{"formula": "C₁₁H₈N₂S", "sg": "P2₁, monoclinic", "xc": "r2SCAN+rVV10", "mean electron effective mass [m_e]": 3.90}
{"formula": "FeInF3", "sg": "I4/mcm", "xc": "r2SCAN+U", "mean electron effective mass [m_e]": 0.44}